First-principles data

| compound | space group | system | functional | remark | result |
|---|---|---|---|---|---|
| gas-phase ion-pair formation e⁻ + GaMe2(SH) → GaMe2⁺ + SH⁻ + e⁻ | - | - | r²SCAN-D4//ωB97X-D3(BJ) | not checked against measurements | thermodynamic threshold (T = 0 K) 7.54 eV |
| unsupported (110) nanosheet comprising 3 cationic layers of t-Hf0.5Zr0.5O2 (P42/nmc) | - | orientation given in the axes of a 3.6 × 3.6 × 5.2 Å cell, Hf planes alternating with Zr planes, both faces clean | HSE06 on r²SCAN+rVV10 geometries | not checked against measurements | bulk energy difference ΔE, parent phase minus monoclinic (P21/c) phase 124.8 meV per cation |
| O_S in free-standing monolayer 1T-HfS2 | - | - | r²SCAN+rVV10 | the carrier is lower when delocalised; such values missed their lab check | (2+/0) charge transition level above the VBM -0.80 eV; (2+/0) charge transition level below the CBM 2.42 eV; ε(+2/0) vs. vacuum -7.50 eV |
| single Rh adatom at a B-type step on Rh(111) with 50% Si in the edge row, at every other site | - | - | transition-state theory on RPBE with PBEsol's prefactor | the same calculation in r2SCAN+rVV10 missed its lab check on barriers; the added element's arrangement is assumed; the prefactor is assumed, and may be tenfold off | exchange rate per path for step descent at 25 °C 3.3e+06 s⁻¹; exchange rate per path for step descent at 100 °C 4.9e+07 s⁻¹; exchange rate per path for step descent at 250 °C 1.1e+09 s⁻¹; exchange rate per path for step descent at 400 °C 5.8e+09 s⁻¹ |
| free-standing (110) slab of polar orthorhombic (Pca21) HfO2 with 8 cation layers | - | polar axis along c, 1 HCl adsorbed on each surface per 36 Å² cell | r²SCAN+rVV10 | the same calculation in HSE06 missed its lab check; sensitive to the arrangement of H; the k-mesh can miss a band edge | ionisation energy I from bulk E_v (mean of top and bottom faces) 8.10 eV |
| low-density amorphous InGaZnO4 (5.53 g/cm³) | - | Zn atom (with a share of the trapped electrons; neighbours O at 1.97, 2.06 and 2.09 Å; nearest metal In at 2.58 Å; 2.43 Å from the defect) at interstitial H (charge -1; as a hydroxyl; nearest metals Zn at 2.4 Å, Zn at 2.5 Å, Zn at 2.7 Å, In at 3.2 Å and Ga at 3.3 Å) | LAK ΔSCF on r²SCAN geometries | not checked against measurements; a learned potential made the glass; it may ionize in a larger cell; metals trap two of the electrons, and in HSE06 such forms are almost never as stable as charge +1; includes a lasting rearrangement of the glass; without the cell's charged background, about 0.2 eV higher per unit of positive charge | Zn 2p BE shift vs. mean Zn BE of the defect-free film -0.20 eV |
| bare GaN(10-10) | - | O atom (in C2H3O2; bonded to C, and to Ga of the surface; one of 2 alike) of reacted acetic acid (split into C2H3O2 (on Ga) and H (on N)), coverage 1.01 per nm² | PBEsol ΔSCF on r²SCAN+rVV10 geometries | its lab check passed, but had no case like this; other products may be lower | oxygen 1s ionisation energy referred to the adsorbate-free surface's vacuum level after calibration against a single measured line 537.57 eV |
| gaseous SnCl3(OSiMe3) | - | - | PBE0-D3(BJ) | - | interatomic distance between the central tin atom and the chlorine atom of the ligand 2.296 Å; interatomic distance between the central tin atom and the oxygen atom of the ligand 1.911 Å; IAO atomic charge at the Sn center 1.45 e; Bader charge of the central Sn atom 2.20 e |
| the gas-phase ligand exchange HfI4 + Si2H6 → HfHI3 + SiH3SiH2I | - | - | ωB97X-D3(BJ) | - | entropy of the singlet transition state relative to the separated reactants at 298 K and 1 bar -159.4 J/(mol K); change in zero-point energy on going from the free reactants to the singlet transition state 6.5 kJ/mol |
| an extra Ga atom in amorphous SiBCN with 8% H | - | mean over cells' lowest sites | DD-PBE0 on r²SCAN geometries | not checked against measurements; the glass is a bond-switching model; the guest binds to a flaw of the glass in some cells | (1+/0) charge transition level above the VBM 2.52 eV |
| one vanadium atom on free-standing monolayer 1H-TaS2 with one tantalum vacancy | - | where the atom settles on the sheet | rev-vdW-DF2 | - | Bader charge on the V atom 1.37 e; Hirshfeld spin moment of V 1.04 μB; total magnetic moment 1.54 μB; shortest V–S distance d_min 2.41 Å; shortest V–Ta distance d_min 3.31 Å |
| reaction Sc(Me-amd)2* → Sc(Me-amd)* + Me-amd* on Al/Sc-terminated Al3Sc(111) | - | Me-amd: N,N'-dimethylacetamidinate | RPBE//rev-vdW-DF2 | this method puts whole depositions too far uphill | reaction energy for separately adsorbed reactants and products 0.97 eV |
| Ta2Se | P4/nmm | structure optimized with r2SCAN | LAK | without dispersion, so weakly bound layers or chains may lie too far apart | ballistic conductance per unit area across the (001) plane 0.207 ×10¹⁵ S/m²; ballistic conductance per unit area across the (100) plane 0.400 ×10¹⁵ S/m²; ballistic conductance per unit area across the (110) plane 0.365 ×10¹⁵ S/m²; ballistic conductance per unit area across the (101) plane 0.388 ×10¹⁵ S/m²; ballistic conductance per unit area across the (111) plane 0.363 ×10¹⁵ S/m² |
| WSi2 | I4/mmm | N atoms dispersed at random in the lattice interstices, 5.8 defects per 100 lattice sites | GGA-PBEsol | - | density ρ 9.67 g/cc; volumetric strain with respect to the ideal crystal with an equal number of sites (error bar of at least 0.5 percentage points) 4.0 % |
| short-circuited capacitor of tetragonal P4mm BaTiO3(001) with Ir-terminated IrAl(001) electrodes | - | 16 cation planes thick, ending in TiO2 below and BaO above, CsCl-type IrAl strained to fit the film, abrupt single-domain model | r²SCAN+rVV10 | not checked against measurements | min. principal electrode strain for lattice matching to the film (tensile > 0) -6.2 %; maximum principal strain of the electrode matched to the film (tensile positive) -6.2 % |
| loss of one H atom from adsorbed BHF to the Ir(211) surface, leaving BF* and H* | - | - | optB88-vdW//rev-vdW-DF2 | the same calculation in rev-vdW-DF2 missed its lab check; the saddle is mainly another motion than the bond's breaking | E_TS − E_IS, with the adsorbed reactant as initial state 0.03 eV |